Relaxed structures from a DFT study of the reaction O-AlMe(OiPr)* + OH → O-AlMe(OCMe2)* + H2O (hydrogen abstraction by a radical; following O-H* + AlMe2(OiPr) → O-AlMe(OiPr)* + CH4; the grafted Al is bonded to one O and one OH of the surface) on α-cristobalite SiO2(101) with 4.9 single silanols per nm²

They can include metastable forms, forms that only their symmetry keeps from distorting, and reference structures, such as a clean host or a free molecule. Many lattices were held, and may come from another functional. Learned potentials proposed many of the starting structures, and made any amorphous part.

A slab (1 Al, 4 C, 26 H, 66 O and 32 Si atoms, net moment 1 μB), relaxed in r2SCAN+rVV10 with the first 40 atoms held:
129
Lattice="12.8567 0 0 -2.0524 12.6918 0 0 0 25" pbc="T T F"
H 7.08 2.814 6
H 3.353 5.987 6
H -0.375 9.16 6
H 8.755 12.333 6
H 1.73 0.184 6.474
H 10.859 3.357 6.474
H 7.132 6.53 6.474
H 3.405 9.703 6.474
O 5.86 1.102 7.332
O 2.133 4.275 7.332
O 11.262 7.448 7.332
O 7.535 10.621 7.332
Si 6.589 2.542 7.355
Si 2.862 5.715 7.355
Si -0.866 8.888 7.355
Si 8.264 12.061 7.355
Si 2.254 0.294 7.843
O 9.266 0.518 7.774
Si 11.383 3.467 7.843
O 5.539 3.691 7.774
Si 7.656 6.64 7.843
O 1.812 6.864 7.774
Si 3.929 9.813 7.843
O 10.942 10.037 7.774
O 0 2.816 7.898
O 9.129 5.989 7.898
O 5.402 9.162 7.898
O 1.675 12.335 7.898
Si 5.232 0.017 8.345
O 2.383 1.84 8.29
Si 1.505 3.19 8.345
O 11.512 5.013 8.29
Si 10.634 6.363 8.345
O 7.785 8.186 8.29
Si 6.907 9.536 8.345
O 4.058 11.358 8.29
O 7.806 2.577 8.414
O 4.078 5.75 8.414
O 0.351 8.923 8.414
O 9.48 12.096 8.414
Si 9.108 1.721 8.852
O 10.408 2.677 8.867
Si 5.378 4.892 8.852
O 6.679 5.85 8.865
Si 1.65 8.062 8.851
O 2.953 9.02 8.866
Si 10.785 11.237 8.858
O -0.776 12.2 8.864
O 5.217 0.691 9.808
O 1.522 3.849 9.815
O 10.651 7.01 9.822
O 6.895 10.178 9.831
O 5.2 4.3 10.344
O 1.451 7.449 10.331
O 8.932 1.151 10.36
O 10.629 10.661 10.361
Si 4.522 0.47 11.245
O 0.043 2.213 11.233
Si 0.832 3.629 11.249
O 9.141 5.401 11.245
O 1.703 11.74 11.236
Si 9.961 6.801 11.259
O 5.435 8.564 11.305
Si 6.241 9.964 11.288
O 3.528 1.687 11.604
O -0.191 4.842 11.558
O 8.966 8.033 11.575
O 5.232 11.188 11.63
Si 9.41 1.406 11.888
Si 5.652 4.546 11.88
Si 1.918 7.7 11.863
Si -1.76 10.9 11.9
O 3.381 7.07 12.132
O 10.867 0.794 12.187
O 9.513 2.977 12.234
O 7.118 3.931 12.175
O 5.782 6.119 12.207
O 2.054 9.273 12.16
O -0.298 10.304 12.212
O -1.667 12.477 12.233
O 5.727 0.512 12.333
Si 12.426 1.165 12.384
O 1.979 3.667 12.386
Si 8.662 4.342 12.381
O 11.109 6.805 12.4
Si 4.918 7.471 12.397
O 7.418 10.007 12.397
Si 1.273 10.671 12.399
Si -0.415 5.944 12.727
Si 8.745 9.142 12.739
Si 4.998 12.374 12.692
O 8.333 0.643 12.843
Si 3.299 2.807 12.766
O 4.586 3.793 12.833
O 0.85 6.947 12.824
O 10.015 10.136 12.838
O -0.16 1.842 13.842
O 1.697 11.279 13.807
O 8.91 5.003 13.852
O 5.1 8.063 13.897
H 0.762 1.81 14.149
O -0.761 5.195 14.135
O 2.936 2.142 14.19
H 9.832 4.984 14.155
H 6.009 8.193 14.197
O 8.404 8.405 14.152
O 4.637 11.727 14.183
H -0.358 4.331 14.287
H 8.76 7.519 14.287
H 3.587 1.547 14.642
H 6.636 2.276 14.706
H 5.306 11.905 14.945
Al 2.899 11.609 14.996
O 4.726 0.61 15.457
H 5.432 3.311 15.464
C 6.178 2.526 15.669
H 3.575 9.402 16.076
O 5.968 12.45 16.2
C 5.528 1.334 16.292
H 6.941 2.959 16.32
C 3.146 10.341 16.445
H 7.266 0.347 16.472
H 2.188 10.088 16.913
H 6.047 11.787 16.895
H 3.795 10.697 17.254
C 5.081 1.389 17.715
H 4.169 2.001 17.803
H 4.834 0.392 18.09
H 5.84 1.839 18.36

A slab (1 Al, 4 C, 24 H, 65 O and 32 Si atoms, net moment 1 μB), relaxed in r2SCAN+rVV10 with the first 40 atoms held:
126
Lattice="12.8567 0 0 -2.0524 12.6918 0 0 0 25" pbc="T T F"
H 7.08 2.814 6
H 3.353 5.987 6
H -0.375 9.16 6
H 8.755 12.333 6
H 1.73 0.184 6.474
H 10.859 3.357 6.474
H 7.132 6.53 6.474
H 3.405 9.703 6.474
O 5.86 1.102 7.332
O 2.133 4.275 7.332
O 11.262 7.448 7.332
O 7.535 10.621 7.332
Si 6.589 2.542 7.355
Si 2.862 5.715 7.355
Si -0.866 8.888 7.355
Si 8.264 12.061 7.355
Si 2.254 0.294 7.843
O 9.266 0.518 7.774
Si 11.383 3.467 7.843
O 5.539 3.691 7.774
Si 7.656 6.64 7.843
O 1.812 6.864 7.774
Si 3.929 9.813 7.843
O 10.942 10.037 7.774
O 0 2.816 7.898
O 9.129 5.989 7.898
O 5.402 9.162 7.898
O 1.675 12.335 7.898
Si 5.232 0.017 8.345
O 2.383 1.84 8.29
Si 1.505 3.19 8.345
O 11.512 5.013 8.29
Si 10.634 6.363 8.345
O 7.785 8.186 8.29
Si 6.907 9.536 8.345
O 4.058 11.358 8.29
O 7.806 2.577 8.414
O 4.078 5.75 8.414
O 0.351 8.923 8.414
O 9.48 12.096 8.414
Si 9.106 1.718 8.857
O 10.407 2.675 8.867
Si 5.379 4.895 8.854
O 6.682 5.85 8.864
Si 1.65 8.064 8.852
O 2.954 9.02 8.865
Si 10.782 11.236 8.856
O -0.776 12.196 8.864
O 5.225 0.674 9.818
O 1.516 3.83 9.825
O 10.647 7.003 9.825
O 6.938 10.191 9.818
O 1.457 7.469 10.34
O 10.599 10.649 10.35
O 8.919 1.148 10.365
O 5.195 4.347 10.363
O 0.025 2.199 11.249
O 9.18 5.351 11.249
O 5.448 8.529 11.198
Si 6.251 9.932 11.244
O 1.678 11.743 11.236
Si 4.519 0.46 11.253
Si 0.829 3.608 11.264
Si 9.966 6.769 11.263
O 3.553 1.698 11.604
O -0.179 4.835 11.573
O 8.946 7.982 11.583
O 5.221 11.139 11.573
Si 9.383 1.366 11.905
Si 5.64 4.574 11.905
Si 1.914 7.727 11.873
Si 11.066 10.875 11.89
O 3.387 7.119 12.146
O 10.848 0.77 12.19
O 7.106 3.96 12.182
O 2.044 9.298 12.189
O -0.327 10.272 12.173
O -1.691 12.449 12.229
O 9.461 2.928 12.289
O 5.77 6.143 12.284
O 5.723 0.469 12.353
Si 12.408 1.141 12.393
O 1.971 3.632 12.405
Si 8.658 4.325 12.4
O 11.119 6.801 12.398
Si 4.928 7.516 12.363
O 7.391 9.961 12.391
Si 1.225 10.684 12.402
Si -0.404 5.945 12.734
Si 8.723 9.1 12.737
Si 4.979 12.297 12.66
O 8.319 0.549 12.842
Si 3.307 2.795 12.786
O 4.568 3.816 12.841
O 0.859 6.952 12.827
O 9.988 10.101 12.826
O 5.164 8.276 13.796
O 1.585 11.316 13.814
O -0.177 1.797 13.857
O 8.912 5.014 13.856
O -0.754 5.217 14.149
O 4.557 11.49 14.085
H 0.74 1.755 14.175
O 2.981 2.108 14.203
H 9.828 4.979 14.174
H 6.057 8.185 14.163
O 8.364 8.376 14.152
H 4.929 10.592 14.179
H 8.747 7.506 14.319
H -0.301 4.391 14.356
H 3.658 1.533 14.654
H 7.035 2.238 14.975
Al 2.808 11.576 15.009
H 5.518 3.127 15.112
O 4.809 0.586 15.405
C 6.229 2.52 15.679
H 3.089 9.183 15.819
C 5.578 1.328 16.277
C 3.025 10.159 16.314
H 6.68 3.148 16.451
H 2.159 10.11 16.983
H 3.91 10.259 16.951
H 4.972 12.638 17.101
C 6.196 0.607 17.419
H 3.416 12.668 17.939
H 6.613 1.315 18.139

A slab (1 Al, 4 C, 24 H, 65 O and 32 Si atoms, net moment 1 μB), relaxed in r2SCAN+rVV10 with the first 40 atoms held:
126
Lattice="12.8567 0 0 -2.0524 12.6918 0 0 0 25" pbc="T T F"
H 7.08 2.814 6
H 3.353 5.987 6
H -0.375 9.16 6
H 8.755 12.333 6
H 1.73 0.184 6.474
H 10.859 3.357 6.474
H 7.132 6.53 6.474
H 3.405 9.703 6.474
O 5.86 1.102 7.332
O 2.133 4.275 7.332
O 11.262 7.448 7.332
O 7.535 10.621 7.332
Si 6.589 2.542 7.355
Si 2.862 5.715 7.355
Si -0.866 8.888 7.355
Si 8.264 12.061 7.355
Si 2.254 0.294 7.843
O 9.266 0.518 7.774
Si 11.383 3.467 7.843
O 5.539 3.691 7.774
Si 7.656 6.64 7.843
O 1.812 6.864 7.774
Si 3.929 9.813 7.843
O 10.942 10.037 7.774
O 0 2.816 7.898
O 9.129 5.989 7.898
O 5.402 9.162 7.898
O 1.675 12.335 7.898
Si 5.232 0.017 8.345
O 2.383 1.84 8.29
Si 1.505 3.19 8.345
O 11.512 5.013 8.29
Si 10.634 6.363 8.345
O 7.785 8.186 8.29
Si 6.907 9.536 8.345
O 4.058 11.358 8.29
O 7.806 2.577 8.414
O 4.078 5.75 8.414
O 0.351 8.923 8.414
O 9.48 12.096 8.414
Si 9.107 1.719 8.856
O 10.407 2.675 8.867
Si 5.378 4.894 8.858
O 6.681 5.849 8.864
Si 1.65 8.064 8.851
O 2.954 9.021 8.865
Si 10.783 11.237 8.856
O -0.776 12.197 8.864
O 5.221 0.676 9.817
O 1.515 3.842 9.817
O 10.644 7.003 9.825
O 6.939 10.191 9.818
O 1.458 7.464 10.337
O 8.925 1.145 10.363
O 5.194 4.349 10.37
O 10.608 10.649 10.352
O 5.458 8.523 11.201
Si 6.254 9.93 11.244
Si 4.522 0.468 11.256
O 0.039 2.21 11.25
Si 0.831 3.625 11.257
O 9.181 5.356 11.257
Si 9.966 6.775 11.266
O 1.68 11.752 11.254
O 3.556 1.706 11.606
O -0.185 4.845 11.568
O 8.948 7.99 11.585
O 5.217 11.134 11.566
Si 9.394 1.364 11.901
Si 5.643 4.57 11.913
Si 1.918 7.726 11.869
Si 11.075 10.882 11.891
O 3.39 7.116 12.142
O 10.862 0.776 12.188
O 7.111 3.958 12.182
O 2.051 9.298 12.176
O -0.32 10.277 12.186
O -1.679 12.457 12.223
O 5.735 0.481 12.346
O 9.465 2.926 12.285
O 5.77 6.139 12.296
Si 12.422 1.149 12.391
O 1.984 3.671 12.385
Si 8.663 4.323 12.404
O 11.119 6.811 12.4
Si 4.93 7.513 12.366
O 7.393 9.969 12.39
Si 1.235 10.681 12.412
Si 4.985 12.299 12.649
Si -0.405 5.953 12.734
Si 8.728 9.112 12.738
O 8.334 0.537 12.833
Si 3.3 2.809 12.781
O 0.861 6.956 12.826
O 9.992 10.113 12.825
O 4.582 3.803 12.859
O 5.16 8.279 13.798
O 1.607 11.288 13.832
O -0.16 1.804 13.855
O 8.917 5.001 13.864
O -0.752 5.222 14.148
O 4.558 11.497 14.074
H 0.763 1.777 14.158
O 2.92 2.124 14.186
H 9.833 4.968 14.18
H 6.052 8.19 14.167
O 8.367 8.394 14.155
H 4.917 10.595 14.169
H 8.775 7.541 14.344
H -0.296 4.397 14.355
H 3.585 1.53 14.638
H 6.756 2.5 14.909
Al 2.826 11.626 15.013
O 4.76 0.643 15.346
H 7.462 0.99 15.498
C 6.83 1.836 15.789
H 3.38 9.36 16.068
C 5.485 1.397 16.249
C 3.117 10.356 16.443
H 7.35 2.389 16.574
H 4.218 3.109 16.552
C 4.659 2.272 17.121
H 2.216 10.23 17.052
H 3.917 10.67 17.123
H 3.829 1.715 17.563
H 5.259 2.704 17.925

A slab (1 Al, 4 C, 24 H, 65 O and 32 Si atoms, net moment 1 μB), relaxed in r2SCAN+rVV10 with the first 40 atoms held:
126
Lattice="12.8567 0 0 -2.0524 12.6918 0 0 0 25" pbc="T T F"
H 7.08 2.814 6
H 3.353 5.987 6
H -0.375 9.16 6
H 8.755 12.333 6
H 1.73 0.184 6.474
H 10.859 3.357 6.474
H 7.132 6.53 6.474
H 3.405 9.703 6.474
O 5.86 1.102 7.332
O 2.133 4.275 7.332
O 11.262 7.448 7.332
O 7.535 10.621 7.332
Si 6.589 2.542 7.355
Si 2.862 5.715 7.355
Si -0.866 8.888 7.355
Si 8.264 12.061 7.355
Si 2.254 0.294 7.843
O 9.266 0.518 7.774
Si 11.383 3.467 7.843
O 5.539 3.691 7.774
Si 7.656 6.64 7.843
O 1.812 6.864 7.774
Si 3.929 9.813 7.843
O 10.942 10.037 7.774
O 0 2.816 7.898
O 9.129 5.989 7.898
O 5.402 9.162 7.898
O 1.675 12.335 7.898
Si 5.232 0.017 8.345
O 2.383 1.84 8.29
Si 1.505 3.19 8.345
O 11.512 5.013 8.29
Si 10.634 6.363 8.345
O 7.785 8.186 8.29
Si 6.907 9.536 8.345
O 4.058 11.358 8.29
O 7.806 2.577 8.414
O 4.078 5.75 8.414
O 0.351 8.923 8.414
O 9.48 12.096 8.414
Si 9.107 1.719 8.856
O 10.408 2.675 8.868
Si 5.379 4.895 8.854
O 6.682 5.85 8.865
Si 1.65 8.064 8.851
O 2.953 9.02 8.865
Si 10.782 11.237 8.856
O -0.776 12.197 8.865
O 5.216 0.673 9.819
O 1.518 3.831 9.824
O 10.645 7.002 9.826
O 6.945 10.189 9.817
O 1.456 7.463 10.337
O 8.92 1.146 10.363
O 5.193 4.348 10.363
O 10.603 10.652 10.352
O 0.034 2.195 11.248
O 5.45 8.525 11.194
Si 6.253 9.928 11.24
Si 4.519 0.46 11.259
Si 0.831 3.608 11.263
O 9.183 5.347 11.252
Si 9.967 6.768 11.265
O 1.678 11.743 11.257
O 3.555 1.697 11.618
O -0.184 4.829 11.571
O 8.945 7.979 11.588
O 5.222 11.137 11.556
Si 9.386 1.36 11.904
Si 5.641 4.574 11.905
Si 1.915 7.719 11.87
Si 11.068 10.874 11.893
O 3.389 7.112 12.14
O 10.853 0.768 12.186
O 7.107 3.957 12.175
O 2.044 9.29 12.184
O -0.327 10.268 12.18
O -1.687 12.448 12.237
O 5.732 0.471 12.348
O 9.46 2.921 12.292
O 5.774 6.143 12.287
Si 12.413 1.14 12.393
O 1.973 3.641 12.404
Si 8.659 4.32 12.4
O 11.121 6.8 12.399
Si 4.929 7.514 12.36
O 7.388 9.959 12.391
Si 1.227 10.674 12.414
Si 4.983 12.289 12.649
Si -0.404 5.94 12.734
Si 8.722 9.1 12.739
O 8.326 0.537 12.836
Si 3.307 2.803 12.792
O 4.572 3.818 12.843
O 0.861 6.943 12.825
O 9.986 10.102 12.826
O 5.159 8.279 13.791
O 1.588 11.282 13.836
O -0.178 1.803 13.856
O 8.909 5.005 13.859
O -0.752 5.209 14.148
O 4.553 11.471 14.062
H 0.737 1.761 14.177
O 2.972 2.13 14.213
H 9.824 4.969 14.178
H 6.051 8.188 14.162
O 8.362 8.38 14.155
H 4.925 10.575 14.159
H -0.31 4.374 14.344
H 8.752 7.515 14.329
H 6.615 2.269 14.4
H 3.652 1.555 14.661
Al 2.829 11.585 15.003
O 4.811 0.604 15.357
C 6.372 2.448 15.451
H 5.661 3.294 15.468
H 7.278 2.776 15.967
H 3.235 9.254 15.956
C 5.796 1.239 16.093
C 3.114 10.256 16.385
H 4.002 10.456 16.994
H 2.263 10.198 17.072
C 5.645 1.167 17.57
H 5.431 0.147 17.902
H 4.809 1.8 17.917
H 6.55 1.515 18.074

A slab (1 Al, 4 C, 24 H, 65 O and 32 Si atoms, net moment 1 μB), relaxed in r2SCAN+rVV10 with the first 40 atoms held:
126
Lattice="12.8567 0 0 -2.0524 12.6918 0 0 0 25" pbc="T T F"
H 7.08 2.814 6
H 3.353 5.987 6
H -0.375 9.16 6
H 8.755 12.333 6
H 1.73 0.184 6.474
H 10.859 3.357 6.474
H 7.132 6.53 6.474
H 3.405 9.703 6.474
O 5.86 1.102 7.332
O 2.133 4.275 7.332
O 11.262 7.448 7.332
O 7.535 10.621 7.332
Si 6.589 2.542 7.355
Si 2.862 5.715 7.355
Si -0.866 8.888 7.355
Si 8.264 12.061 7.355
Si 2.254 0.294 7.843
O 9.266 0.518 7.774
Si 11.383 3.467 7.843
O 5.539 3.691 7.774
Si 7.656 6.64 7.843
O 1.812 6.864 7.774
Si 3.929 9.813 7.843
O 10.942 10.037 7.774
O 0 2.816 7.898
O 9.129 5.989 7.898
O 5.402 9.162 7.898
O 1.675 12.335 7.898
Si 5.232 0.017 8.345
O 2.383 1.84 8.29
Si 1.505 3.19 8.345
O 11.512 5.013 8.29
Si 10.634 6.363 8.345
O 7.785 8.186 8.29
Si 6.907 9.536 8.345
O 4.058 11.358 8.29
O 7.806 2.577 8.414
O 4.078 5.75 8.414
O 0.351 8.923 8.414
O 9.48 12.096 8.414
Si 9.107 1.719 8.856
O 10.408 2.676 8.868
Si 5.379 4.894 8.855
O 6.681 5.85 8.865
Si 1.65 8.063 8.851
O 2.953 9.021 8.865
Si 10.783 11.237 8.857
O -0.776 12.197 8.864
O 5.215 0.674 9.819
O 1.517 3.84 9.819
O 10.647 7.005 9.824
O 6.938 10.189 9.819
O 1.458 7.46 10.336
O 8.926 1.149 10.364
O 5.194 4.342 10.362
O 10.607 10.653 10.353
O 0.035 2.206 11.245
O 5.442 8.537 11.208
Si 6.25 9.937 11.247
Si 4.517 0.469 11.259
Si 0.828 3.621 11.257
O 9.17 5.364 11.25
Si 9.963 6.779 11.263
O 1.676 11.752 11.264
O 3.551 1.706 11.613
O -0.189 4.84 11.564
O 8.949 7.997 11.58
O 5.225 11.151 11.568
Si 9.392 1.375 11.903
Si 5.641 4.573 11.904
Si 1.914 7.721 11.869
Si 11.07 10.883 11.894
O 3.386 7.113 12.148
O 10.857 0.783 12.195
O 7.107 3.958 12.18
O 2.042 9.293 12.174
O -0.327 10.277 12.19
O -1.685 12.458 12.23
O 5.73 0.485 12.348
O 9.468 2.939 12.281
O 5.773 6.144 12.275
Si 12.418 1.152 12.393
O 1.974 3.662 12.392
Si 8.657 4.331 12.398
O 11.114 6.806 12.4
Si 4.927 7.513 12.366
O 7.388 9.968 12.394
Si 1.23 10.677 12.417
Si -0.41 5.946 12.731
Si 8.724 9.111 12.738
Si 4.985 12.311 12.653
O 8.326 0.562 12.837
Si 3.3 2.814 12.785
O 4.572 3.819 12.846
O 0.855 6.95 12.824
O 9.985 10.116 12.828
O 5.163 8.257 13.806
O 1.6 11.273 13.842
O -0.161 1.815 13.853
O 8.91 5.014 13.857
O -0.756 5.209 14.143
O 4.559 11.516 14.08
H 0.76 1.783 14.161
O 2.943 2.14 14.201
H 9.825 4.977 14.175
H 6.059 8.17 14.167
O 8.369 8.382 14.15
H 4.962 10.64 14.214
H -0.319 4.371 14.331
H 8.76 7.516 14.319
H 6.651 2.266 14.529
H 3.617 1.561 14.656
Al 2.827 11.609 15.013
O 4.767 0.628 15.351
H 5.64 3.325 15.513
C 6.331 2.464 15.557
H 3.341 9.318 16.024
H 7.201 2.777 16.14
C 5.679 1.275 16.166
C 3.146 10.32 16.425
H 2.281 10.224 17.09
H 4.003 10.59 17.052
C 5.369 1.251 17.619
H 4.501 1.896 17.846
H 5.116 0.243 17.959
H 6.212 1.619 18.208
